Computed values

According to HSE, Sr5Nb2O10 in Pc has a calculated direct gap E_g^dir of 4.13 eV.
According to r²SCAN, the (100) face of lanthanum bismuth arsenide (La4BiAs3) in I4/mmm, no. 139 (remark: on (100), N next to La, H to As and La) has an energy barrier for dissociating gaseous NH3 on the surface (r²SCAN) of 0.47 eV, a r2SCAN E_act for NH3_ads dissociation of 1.27 eV and a DFT-r2SCAN transition-state energy for bond cleavage in NH3 of 0.47 eV.
At the r2SCAN+rVV10 level, silver beryllium gallium telluride (AgBeGaTe3) in Cm, no. 8 shows a calculated energy gap of 0.3 eV.
At the r²SCAN level, the (10-10) surface of Hf5Pd3 in P63/mcm shows an E_surf of 1.9 J m-2.
At the r2SCAN+rVV10 level, FeSb8(BF4)7F36 in Pm shows an atomic volume of 13 Å^3/atom.
At the r2SCAN+rVV10 level, the (012) face of barium indium bismuth fluoride (Ba2InBi2F) in P212121, no. 19 shows an E_surf of 0.6 J m-2.
According to r2SCAN+rVV10, Ca5Al2As6 in Pbam has an atomic volume of 24 Å^3/atom.
According to r²SCAN, cerium gadolinium nickel oxide (Ce2Gd4NiO12) in P-1, no. 2 has a magnetic moment of 0.0 Bohr magnetons per atom.
At the r²SCAN level, the Co-Pt compound Co4Pt5 in I4/mmm, no. 139 shows a ρ of 16.42 g/cm3, a signed distance to the hull of all other phases (positive above) of 38 meV/atom, an E_coh of 5.36 eV per atom and a density of states at the Fermi level of 0.60 per eV per atom.
According to r2SCAN+rVV10, Rb3(SH)2(SeH) in P21/m, no. 11 has an atomic volume of 26 Å^3/atom.
At the RPBE level, the (112) face of Pt-Mn-Al compound Pt2MnAl in I4/mmm, no. 139 shows a hydrogen adsorption energy calculated with the RPBE functional of -0.23 eV.
At the r²SCAN level, calcium manganese zirconium oxide (Ca2MnZr3O9) in P-3, no. 147 shows a magnetic moment of 0.0 Bohr magnetons per atom.